First-principles data

Compound	Symmetry	Theory	Remark	E_f [eV atom⁻¹]
Pd₃Ti₂Zn₆Zr	Imm2	vdW-DF-cx	doubtful: it includes the strain energy of another functional's geometry	-0.43
SSe₇SnZr₃	P3m1	r²SCAN+rVV10	doubtful: it includes the strain energy of another functional's geometry	-1.33
NaZn2AlSe3S	Cm	r²SCAN+D4	doubtful: it includes the strain energy of another functional's geometry	-1.04
AlCu₂S₄Tl	I-4	rev-vdW-DF2	doubtful: it includes the strain energy of another functional's geometry	-0.61
ordered Sr₀.₈Ba₀.₂S	I4/mmm	PET-OMAD-S (machine-learned potential)	-	-2.17
MgSnZr₄	I422	DFT-r2SCAN	-	-0.18
Y3RhZn2	P4/mmm	BEEF-vdW	-	-0.55
rubidium hexafluoroantimonate	R-3	DFT-PBEsol	-	-2.56
HfZr2Ti3Al6	C2/m	DFT-r2SCAN	-	-0.45
NaSbSe₂	R3m	WC	-	-0.61
CsGaTe2	P42/m	vdW-DF3-opt2	-	-0.65
Cu₂Lu₂S₃Se₃Sr₂	Cm	PET-OMAD-S (machine-learned potential)	-	-1.56